Formula & Space group & Case & Method & Remark & Result \\
\hline
SrCuPtGe$_2$ & I$\bar{4}$m2, no. 119 & (100)-oriented surface, 6.4 Å film & HSE06 & - & calculated E$_g$ 0.0 eV \\
PtCuAl$_4$ & C2/m, no. 12 & - & HSE06 & - & calculated E$_g$ 0.0 eV \\
PdCuAl$_2$ & Fm$\bar{3}$m, no. 225 & Ni$_{\mathrm{Pd}}$, 1 in 8 & r2SCAN & - & energy of substitution 0.5 eV \\
Co$_2$PtNi$_2$ & C2/m, no. 12 & - & EAM (force field) & - & bulk elastic modulus 195 GPa \\
GaAl2P2Sb & Cm & neutral P-on-Sb antisite, 54-atom cell, from the pure elements & PBEsol & - & formation enthalpy -0.8 eV \\
Rh$_3$Ga & Pm$\bar{3}$m, no. 221 & (311)-oriented surface, 11.4 Å film & HSE06 & - & density of states N(E) averaged over approximately E$_F$ ± 0.2 eV 0.630 states/eV per atom \\
SnHfGe$_2$O$_7$ & C2, no. 5 & Ga$_{\mathrm{Ge}}$, 16.7% Ga & GW (G0W0@HSE06) & doubtful & calculated maximum bandgap in the neighbourhood of the Fermi energy 2.348 eV \\
IrPtTe$_6$ & R$\bar{3}$, no. 148 & (11$\bar{2}$0)-oriented surface, 13.1 Å film & PET-OMat-S (machine-learned potential) & - & E$_{surf}$ 0.4 J/m^2 \\
Ga3Al3P4As2 & Cm & - & HSE06 & - & calculated maximum bandgap in the neighbourhood of the Fermi energy 2.118 eV; calculated HOMO-LUMO energy gap ΔE$_{HL}$ 2.118 eV \\
InHBr & C2/m, no. 12 & - & PBEsol & - & ΔE$_f$ -0.4 eV per atom \\
Ba$_2$Sr$_4$Bi$_3$O$_2$ & I4/mmm, no. 139 & - & WC & - & calculated E$_g$ 0.0 eV \\
YScTa$_2$O$_8$ & P2, no. 3 & V$_{\mathrm{Ta}}^{0}$ (site 1 of 2), 24-atom cell & r2SCAN & - & calculated maximum bandgap in the neighbourhood of the Fermi energy 2.451 eV; calculated HOMO-LUMO energy gap ΔE$_{HL}$ 0.065 eV \\